| crystal | symmetry | case | functional | remark | result | measured |
|---|---|---|---|---|---|---|
| hexagonal YGaO3 | P6_3cm, hexagonal | point defect Cd_Y (site 1 of 2), 1 out of 6 | hybrid DFT (HSE06) | - | calculated widest band gap in the vicinity of the Fermi level 3.767 eV; calculated occupied-unoccupied gap 0.000 eV; total spin moment per cell 1 μ_B; maximum spin magnetic moment on a single atom 0.140 μ_B | - |
| Fe1 La2 Li1 O6 | R-3, rhombohedral | - | HSE12 | not the ground state | calculated widest band gap in the vicinity of the Fermi level 2.947 eV; calculated occupied-unoccupied gap 2.947 eV; maximum spin magnetic moment on a single atom 2.816 μ_B | - |
| ordered InP0.5As0.5 | Cm, monoclinic | neutral point defect V_As (site 3 of 4), 32-atom supercell | hybrid DFT (HSE06) | - | calculated widest band gap in the vicinity of the Fermi level 0.593 eV; calculated occupied-unoccupied gap 0.000 eV | - |
| Cu1 La3 S7 Sn1 | P6_3, hexagonal | point defect Zn_Cu, 1 out of 4 | hybrid DFT (HSE06) | - | calculated widest band gap in the vicinity of the Fermi level 2.213 eV; calculated occupied-unoccupied gap 0.000 eV | - |
| S7 Se1 Sn3 Zr1 | P3m1, trigonal | neutral point defect Li_i, 36-atom supercell | r2SCAN-L | doubtful | calculated widest band gap in the vicinity of the Fermi level 0.971 eV | - |
| stannic sulfide (SnS2) | Fd-3m, cubic | point defect Cu_Sn, 25% Cu substitution | hybrid DFT (HSE06) | doubtful: the cells may be in different spin or electronic states, so their differences needn't come from the stated change | calculated widest band gap in the vicinity of the Fermi level 0.706 eV | undoped SnS2 (hexagonal, P-3m1): band gap = 2.22 eV (300 K) |
| Ca1 O4 Tl2 | Cmcm, orthorhombic | - | hybrid DFT (HSE06) | - | calculated widest band gap in the vicinity of the Fermi level 1.071 eV; calculated occupied-unoccupied gap 1.071 eV | - |
| potassium metaniobate (KNbO3) | Pm, monoclinic | point defect Ir_Nb, 1 out of 6 | DFT-PBEsol | - | calculated widest band gap in the vicinity of the Fermi level 1.284 eV; calculated occupied-unoccupied gap 0.000 eV | - |